Calculated properties

crystal	space group	case	method	remark	result
α-quartz SiO₂	-	Bᵢ center, net spin 1 μB at charge +2 and 0 μB at charge +1, in a metastable form at charge +2	r2SCAN meta-GGA	one charge is never the lowest (negative U); such values missed their lab check	ħω_eff, charge state q = +2, along the +2/+1 configuration coordinate 29 meV; reorganization energy in charge state +1, from the optimized geometry of charge state +2 2.33 eV; HR factor, q = +1, starting at the q = +2 geometry 53; ħω_eff, charge state q = +1, along the +2/+1 configuration coordinate 40 meV; PL FWHM (0 K, electron capture, initial charge +2) 0.77 eV
a shorted capacitor of wurtzite Al0.86Sc0.14N (0001) between Ta(111) electrodes	-	8 cation planes thick, ordered alloy with zigzag chains of the rarer cation, bcc Ta strained to fit the film, abrupt single-domain model, at the interface that the polarization points toward	r²SCAN+rVV10	not checked against measurements; an electrode reconstructed	d_int (last cation plane of the film to first plane of the electrode) 1.96 Å; buckling Δz of the first electrode plane 0.03 Å; area-normalized Bader charge of the adjacent half-electrode -1.20 e/nm²; mean QTAIM charge of the outermost N atoms in the film -2.32 e; maximum vertical offset Δz of the film's N from its outermost cations (positive toward the electrode) -0.48 Å
clean (1̄11) surface of HfO₂ in the monoclinic phase	-	band of the antisymmetric N-C stretch of CH3 bonded to N (mixed with the rock of CH3 bonded to N; the higher in wavenumber of 2 such; one mode per cell) at the reacting site after the step SiMe2(NMe2)2 → SiMe2(NMe2)* + NMe2*, 1.3 nm² cell	GGA-PBEsol	not checked against measurements; the product may have lower forms	per-cell infrared absorption intensity for light polarized normal to the surface 0.0 km/mol
MgO	-	Li_{Mg}–N_{O} pair, charge -1, spin 1/2, about C4v symmetry, nucleus: O with 5 Mg at 2.04 to 2.08 Å and 1 Li at 2.17 Å, 3.03 Å from the atom with the most spin, mean of 4 alike	PBEsol on HSE06 geometries	-	¹⁷O isotropic hyperfine coupling constant -3.38 MHz; anisotropic part b of the ¹⁷O hyperfine interaction (A∥ = a_iso + 2b) -3.94 MHz; quadrupolar coupling constant χ of oxygen-17 0.41 MHz; spin density integrated over the atom's Voronoi cell 0.023 electrons
gaseous SiCpCl3	-	name: trichloro(cyclopentadienyl)silane	binary-encounter-Bethe (BEB) theory on G0W0 levels//ωB97X-D3(BJ)	this method missed its lab check	peak total electron-impact ionisation cross-section 24.6 Å²
amorphous In-Ga-Zn oxide (In:Ga:Zn = 1:3:2)	-	In atom (with a share of the trapped electrons; neighbours O at 2.08, 2.16, 2.24 and 2.35 Å; nearest metal Ga at 2.70 Å; 2.13 Å from the defect) at an O vacancy with one H 3.8 Å away (charge -1; as H on metal; the missing O was bonded to 3 Ga; the metals nearest to the vacant site are Ga at 1.4 Å, In at 2.1 Å, Zn at 2.4 Å, Ga at 3.3 Å and Ga at 3.4 Å)	HSE06 ΔSCF on r²SCAN geometries	not checked against measurements; a learned potential made the glass; metals trap two of the electrons, and in HSE06 such forms are almost never as stable as charge +1; without the cell's charged background, about 0.2 eV higher per unit of positive charge	ΔEB(In 3d) with respect to the pristine-film In average -0.26 eV
hydroxylated anatase TiO2(001), with 4.7 terminal OH per nm²	-	surface O atom (bonded to H and Ti, and to In of the adsorbate; donating an H bond to O; 0.1 Å below the adsorbate-free surface's top heavy atom) beside intact adsorbed InMe3, coverage 0.78 per nm²	r²SCAN ΔSCF on r²SCAN+rVV10 geometries	its lab check passed, but had no case like this; the real surface's full reconstruction is left out	O 1s core-level binding energy (CLBE, from the surface's pre-adsorption vacuum level, aligned to one measured peak) 536.44 eV; ΔEB(O 1s) relative to the substrate line 0.79 eV; initial-state term of ΔEB(O 1s) relative to the substrate line -0.06 eV; final-state (screening) contribution to the O 1s binding energy shift from the substrate line 0.85 eV
Si	-	Be_{Si} center, charge -1, spin 1/2, about Cs symmetry, nucleus: Si with 4 Si at 2.36 to 2.37 Å, 3.91 Å from the atom with the most spin, mean of 2 alike	DD-PBE0 on HSE06 geometries	probably depends on the cell's size	spin density integrated over the atom's Voronoi cell 0.024 electrons
V_O–N pair near the orthorhombic HfO₂(100)/amorphous SiO₂ heterointerface	-	0.7 Å into the orthorhombic HfO2 from interface 1	r2SCAN meta-GGA	one site in one model; the defect moves or rebonds away from this site; includes a wider rearrangement of the stack; its depth differs with its charge; the same calculation in HSE06 missed its lab check	ε(+5/+3) − E_VBM (orthorhombic HfO₂) 0.99 eV
fluorine adatom on magnesium (0001)	-	-	transition-state theory on RPBE with r²SCAN+rVV10's prefactor	the same calculation in r2SCAN+rVV10 missed its lab check on barriers; only a scale, as the barrier is under 3 kT	hopping rate per path in the easiest direction at 400 °C 2e+11 s⁻¹
trifluoroacetylacetone (enol) adsorbed on bare monoclinic ZrO2(-111)	-	coverage 0.75 per nm², reacted: split into C5H4O2F3 (on Zr) and H (on O), 1 O-H bond opened	r²SCAN+rVV10	not checked against measurements; other products may be lower	energy of reactive adsorption from the gas phase, negative for exothermic adsorption -2.88 eV
amorphous mixed oxide of indium, gallium and zinc in the atomic proportions 4:2:3	-	O atom (bonded to 3 In and 1 Zn; 2.85 Å from the defect) at an O vacancy holding one H (charge -1; as H on metal; the missing O was bonded to 1 In, 1 Ga and 1 Zn; nearest metals Ga at 1.8 Å, Zn at 2.5 Å, In at 2.6 Å, Zn at 3.0 Å and In at 3.5 Å)	r2SCAN meta-GGA	such values missed their lab check; a learned potential made the glass; it may ionize in a larger cell; metals trap two of the electrons, and in HSE06 such forms are almost never as stable as charge +1	NQCC C_Q for ¹⁷O -2.01 MHz; electric field gradient asymmetry parameter 0.50
4H-SiC	-	Mo_{Si} center, 4H polytype, quasi-cubic (k) Si site, charge +1, 1 unpaired electron, no free-carrier scattering, 1e20 defects/cm³, averaged over directions	PBEsol (partly with r²SCAN force constants) + T-matrix and Boltzmann transport	the same calculation in r2SCAN missed its lab check on dopants that give free carriers; the defect's scattering is probably a little low; leaves out scattering by the defect's spin or reorientation; rough, as its electronic state depends on the k-points; the force constants are rough; sensitive to a small gap between the defect's levels	κL (300 K, boundary MFP 20 nm) 23.8 W m-1 K-1; κL (300 K, boundary MFP 100 nm) 47.2 W m-1 K-1; κL (300 K, boundary MFP 1000 nm) 73.9 W m-1 K-1
amorphous In-Ga-Zn oxide (In:Ga:Zn = 4:1:1)	-	In atom (bonded to 5 O; 3.08 Å from the defect) at an O vacancy holding one H (charge +1; as H on metal; the missing O was bonded to 3 In; nearest metals In at 2.1 Å, In at 2.3 Å, In at 2.5 Å, In at 3.1 Å and In at 3.2 Å)	LAK on r²SCAN geometries	such values missed their lab check, which had only other elements; a learned potential made the glass	quadrupole coupling constant C_Q of ¹¹⁵In 324 MHz
Au on Si's site near the interface of pseudomorphic Si0.75Ge0.25 on Si(001)	-	2.1 Å into the Si0.75Ge0.25 from interface 1, at a site bonded to 4 Si	HSE06 hybrid DFT	one site in one model; shallow levels aren't counted	lowest-energy charge state with the Fermi level at the Si₀.₇₅Ge₀.₂₅ valence band edge 1 e; stable charge state for the Fermi level at the Si₀.₇₅Ge₀.₂₅ conduction band minimum -1 e
SiH₂Cl₂* → SiHCl₂* + H* over Si-terminated TaSi₂(101̄2) in the presence of 7.9 CH₃O per nm²	-	1.53 nm² cell	harmonic transition-state theory on RPBE//rev-vdW-DF2	the surface itself rearranges; the layer rearranges into a lower form than its reference; an adsorbed state may be short-lived; it may split as it lands; the layer has a lower arrangement that the search missed; counts from the reactant's rearranged layer; the top may be too high, as its layer is in a higher form than the reactant's; the search may have missed a lower arrangement of the layer; may include a further rebuilding of the surface; the barrier may be too low, as DFT didn't follow the whole path; the reactant is unbound in this method, so this means little	lg(k_fwd/s⁻¹) at 200 °C -10.3; lg(k_fwd/s⁻¹) at 300 °C -6.6; lg(k_fwd/s⁻¹) at 400 °C -3.9
amorphous mixed oxide of indium, gallium and zinc in the atomic proportions 2:3:1	-	O atom (bonded to 1 In and 2 Ga; 3.91 Å from the defect) at an O vacancy with one H 5.5 Å away (charge +1; as H on metal; the missing O was bonded to 1 In and 2 Ga; the metals nearest to the vacant site are Ga at 1.8 Å, Ga at 2.1 Å, In at 2.3 Å, Ga at 2.8 Å and Ga at 3.3 Å)	r2SCAN meta-GGA	such values missed their lab check; a learned potential made the glass	NQCC C_Q for ¹⁷O 6.05 MHz; electric field gradient asymmetry parameter 0.83
Cu	Fm3̄m	Si_Cu–Ti_Cu defect pair, 108-site supercell, 4.43 Å apart, on lattice sites 4.37 Å apart, sharing 2 host neighbours	r2SCAN meta-GGA	-	minimum Ti-Cu distance 2.56 Å; off-centre shift of titanium relative to its lattice site 0.03 Å
ordered Hf₀.₅Zr₀.₅O₂	Pc	F_{O}–La_{Zr} pair, polar orthorhombic phase, Hf and Zr in alternate (001) planes, charge +1, spin 1/2, on the O site with 2 Hf and 1 Zr at a mean 2.11 Å, about C1 symmetry, nucleus: F with 2 Hf at 2.11 to 2.19 Å and 1 La at 2.47 Å, part of the defect, 3.42 Å from the atom with the most spin	PBEsol on HSE06 geometries	a lower, rearranged state exists; in a test radical the isotropic part was over 25% off the all-electron value	isotropic part of the fluorine-19 hyperfine coupling 0.53 MHz; ¹⁹F dipolar hyperfine coupling T (A∥ = A_iso + 2T) 1.10 MHz
reaction NH₂* + O* → NH* + OH* on the Hf/N-terminated HfN(100) surface	-	-	optB88-vdW//rev-vdW-DF2	the same calculation in rev-vdW-DF2 missed its lab check	activation energy Ea (reference: reactants adsorbed separately) 0.52 eV
Ge4Se3S	P-1	interstitial H, an ordered alloy	r²SCAN+rVV10 with HSE06 band edges	a lower state may be missing	q_max (stable charge states) 1 e; lowest thermodynamically stable charge state -1 e
post-reactive complex in the gas-phase reaction of InFI₂ with HI to give InI₃ and HF	-	singlet	ωB97X-D3(BJ)	-	d(H–F) for the bond formed by the reaction 0.94 Å; Mayer bond order of the new H–F bond made by the reaction 0.89
uncovered (111) face of iridium	-	C atom (in C2H6N; bonded to 3 H and N; one of 2 alike) of reacted ZrCp(NMe2)3 (split into C9H17N2Zr (on Ir) and C2H6N (on Ir)), coverage 0.98 per nm²	PBEsol ΔSCF on r²SCAN+rVV10 geometries	not checked against measurements; other products may be lower	C 1s binding energy plus the adsorbate-free surface's work function, minus the 1s binding energy of C bonded to 3 H and N in gas-phase ZrCp(NMe2)3 -0.11 eV
H interstitial near the amorphous Al₂O₃/bixbyite In₂O₃(001) interface	-	7.3 Å into the bixbyite In2O3 from interface 1, bonded to 1 O at charge +1, bonded to 2 In at charge -1	HISS	one site in one model; one charge is only metastable; its depth differs with its charge; the same calculation in HSE06 missed its lab check	+1/0 thermodynamic transition level with respect to the VBM of bixbyite In₂O₃ 5.98 eV; +1/-1 thermodynamic transition level with respect to the VBM of bixbyite In₂O₃ 4.40 eV